Computed values

At the DFT (r2SCAN) level, an O atom (bonded to 3 In and 1 Zn; 3.73 Å from the defect) at an O vacancy holding one H (charge -1; as H on metal; the missing O was bonded to 2 In and 2 Zn; nearest metals Zn at 1.8 Å, Zn at 1.9 Å, In at 2.1 Å, In at 2.6 Å and Zn at 3.7 Å) in amorphous In-Ga-Zn oxide (In:Ga:Zn = 3:1:1) (remark: not checked against measurements; a learned potential made the glass; it may ionize in a larger cell; metals trap two of the electrons, and in HSE06 such forms are almost never as stable as charge +1; without the cell's charged background, about 0.2 eV higher per unit of positive charge; with the core hole its sign may differ) shows an initial-state O 1s binding-energy shift (relative to its element's mean in the defect-free film) of 0.04 eV and an initial-state O 1s binding-energy shift (relative to the same atom without the defect) of 0.08 eV.